Calculated properties

amorphous InGaZnO₄ quenched at 3 K/ps, O atom (bonded to 2 In, 1 Ga and 1 Zn; 2.45 Å from the defect) at an O vacancy (charge +2; the missing O was bonded to 2 In and 2 Ga; nearest metals Ga at 2.0 Å, Ga at 2.3 Å, In at 2.5 Å, In at 2.5 Å and Ga at 3.0 Å)
functional: LAK on r2SCAN geometries
remark: such values missed their lab check; a learned potential made the glass
quadrupole coupling C_Q of ¹⁷O: 2.20 MHz

a-InGaZnO (In:Ga:Zn = 2:1:1), O atom (bonded to 2 In and 1 Ga at 1.87 to 2.10 Å), quenched, defect-free, sample ID 3
functional: LAK on r2SCAN geometries
remark: such values missed their lab check; a learned potential made the glass
quadrupole coupling C_Q of ¹⁷O: 3.76 MHz